Calculated properties

gas-phase dissociation SiH2(NsBu2) → SiH(NsBu2) + H by r²SCAN-D4//ωB97X-D3(BJ) (remark: not checked against measurements) → bond cleavage energy at 0 K 2.34 eV
the gas-phase dissociation MoCl3(PMe3)2 → MoCl3(PMe3) + PMe3 by B2GP-PLYP-D3(BJ)//ωB97X-D3(BJ) (remark: not checked against measurements; a ground state's spin is unsure) → bond cleavage energy at 0 K 1.65 eV
the gas-phase dissociation BH(NEtMe) → B(NEtMe) + H by CCSD(T)//ωB97X-D3(BJ) (remark: not checked against measurements) → bond cleavage energy at 0 K 2.90 eV
gas-phase dissociation GeH3(NHMe) → GeH2(NHMe) + H by CCSD(T)//ωB97X-D3(BJ) (remark: not checked against measurements) → bond cleavage energy at 0 K 3.45 eV
reaction Ni(O₂CH)(g) → Ni(g) + O₂CH(g) by CCSD(T)//ωB97X-D3(BJ) (remark: not checked against measurements) → bond cleavage energy at 0 K 4.41 eV
dissociation of gaseous MoOCl(OH) into MoOCl and OH by CCSD(T)//ωB97X-D3(BJ) (remark: not checked against measurements; some of this molecule's thresholds have a large triples correction) → bond cleavage energy at 0 K 4.55 eV
gas-phase dissociation AlCl2(NEt2) → AlCl(NEt2) + Cl by PBE0-D3(BJ)//ωB97X-D3(BJ) (remark: not checked against measurements) → bond cleavage energy at 0 K 4.96 eV
dissociation of gaseous SnH₃(NiPr₂) into SnH₃ and NiPr₂ by B2GP-PLYP-D3(BJ)//ωB97X-D3(BJ) (remark: not checked against measurements) → bond cleavage energy at 0 K 2.57 eV
gas-phase dissociation SnCl2(PMe3) → SnCl2 + PMe3 by ωB97M-V//ωB97X-D3(BJ) (remark: not checked against measurements) → bond cleavage energy at 0 K 1.07 eV
gas-phase dissociation TaEt → Ta + C2H5 by r²SCAN-D4//ωB97X-D3(BJ) (remark: not checked against measurements; an atom's spin-orbit lowering may be too small) → bond cleavage energy at 0 K 2.31 eV
the gas-phase dissociation FeOCl2 → FeCl2 + O by r²SCAN-D4//ωB97X-D3(BJ) (remark: not checked against measurements) → bond cleavage energy at 0 K 3.25 eV
the gas-phase dissociation InCl(OiPr) → In(OiPr) + Cl by B2GP-PLYP-D3(BJ)//ωB97X-D3(BJ) (remark: not checked against measurements) → bond cleavage energy at 0 K 1.95 eV